Calculated properties

cubic CeTi7N8 (space group Fm-3m) was studied in r2SCAN meta-GGA, where its total magnetic moment per atom equals 0.0 μB/atom. orthorhombic SrCu16Be7SnSi7Te32 (space group Cmm2) was studied in HSEsol, where its total magnetic moment per atom equals 0.0 μB/atom. monoclinic Si2Te2SeS (space group C2) was studied in r2SCAN+rVV10, where its total magnetic moment per atom equals 0.0 μB/atom. Within GGA-PBEsol, RbCuTe (space group P213) is found to have a total magnetic moment per atom of 0.0 μB/atom. Within SCAN, scheelite-type HfGeO4 is found to have a total magnetic moment per atom of 0.0 μB/atom. Experiment gives Co0.5Ni0.5 (alloy, Fm-3m) a saturation moment per atom of 1.14 μB. CoNi (space group P-6m2) was studied in r2SCAN meta-GGA, where its total magnetic moment per atom equals 1.3 μB/atom. cubic CaTa26C27 (space group Fm-3m) was studied in r2SCAN meta-GGA, where its total magnetic moment per atom equals 0.0 μB/atom. orthorhombic Tl12Ru12O41 (space group Imm2) was studied in r2SCAN meta-GGA (remark: the magnetic order is undecided), where its total magnetic moment per atom equals 0.1 μB/atom. monoclinic Fe3Al2Si3O12 (space group Cc) was studied in r2SCAN+U (remark: the magnetic order is undecided), where its total magnetic moment per atom equals 0.0 μB/atom. Within r2SCAN+rVV10, hexagonal Al2Cr2Se5 (space group P6_3/mmc) (remark: the magnetic order is undecided) is found to have a total magnetic moment per atom of 0.9 μB/atom. orthorhombic HgZnGa3As3Se2 (space group Pmn2_1) was studied in r2SCAN+rVV10, where its total magnetic moment per atom equals 0.0 μB/atom. CuMgTeSe3O10 (space group P-1) was studied in r2SCAN+U+rVV10, where its total magnetic moment per atom equals 0.0 μB/atom. Within r2SCAN meta-GGA, orthorhombic Li2Be2O3 (space group Cmc2_1) is found to have a total magnetic moment per atom of 0.0 μB/atom. Te2O5 (space group P21) was studied in r2SCAN meta-GGA, where its total magnetic moment per atom equals 0.0 μB/atom. Within HSE06+D3, TlIn2O3(OH)3 (space group Pnma) is found to have a total magnetic moment per atom of 0.0 μB/atom. orthorhombic BaMn2AsN (space group Cmcm) was studied in r2SCAN meta-GGA, where its total magnetic moment per atom equals 0.0 μB/atom. Within GGA-PBEsol, Ca3Sc4O9 (space group C2/m) is found to have a total magnetic moment per atom of 0.0 μB/atom. hexagonal La3Mg3Ni2Zn (space group P-62m) was studied in r2SCAN meta-GGA, where its total magnetic moment per atom equals 0.0 μB/atom. Within r2SCAN meta-GGA, orthorhombic FeNiB2 (space group Amm2) is found to have a total magnetic moment per atom of 0.0 μB/atom. Within r2SCAN meta-GGA, orthorhombic Ni4B3 (space group Pnma) is found to have a total magnetic moment per atom of 0.0 μB/atom. Within r2SCAN meta-GGA, W18C19 (space group P-6) is found to have a total magnetic moment per atom of 0.0 μB/atom. B2SeS (space group R3m) was studied in HSE06 hybrid DFT, where its total magnetic moment per atom equals 0.0 μB/atom. Within r2SCAN+rVV10, orthorhombic Mg2CdF6 (space group Pbcn) is found to have a total magnetic moment per atom of 0.0 μB/atom. Within r2SCAN meta-GGA, tetragonal NaIr5Zn2Al2As (space group I4/mmm) is found to have a total magnetic moment per atom of 0.0 μB/atom. orthorhombic RbAlP2 (space group P2_12_12_1) was studied in r2SCAN meta-GGA, where its total magnetic moment per atom equals 0.0 μB/atom. Sr2Pd2In (space group C2/c) was studied in r2SCAN+rVV10, where its total magnetic moment per atom equals 0.0 μB/atom. Within r2SCAN+rVV10, Y2S3 (space group Fddd) is found to have a total magnetic moment per atom of 0.0 μB/atom. monoclinic Tl6HgTcP8O16F16 (space group C2/m) was studied in r2SCAN+rVV10 (remark: the magnetic order is undecided), where its total magnetic moment per atom equals 0.1 μB/atom. Within r2SCAN meta-GGA, Ru5Si4 (space group Pnma) is found to have a total magnetic moment per atom of 0.0 μB/atom. Bi3Mo4As3Te8 (space group P3) was studied in r2SCAN+rVV10, where its total magnetic moment per atom equals 0.0 μB/atom. Within r2SCAN meta-GGA, trigonal Ba10(O2)(PO4)6 (space group P-3) is found to have a total magnetic moment per atom of 0.0 μB/atom. Within B3LYP, monoclinic LiY7Cu16O32 (space group P2) is found to have a total magnetic moment per atom of 0.0 μB/atom.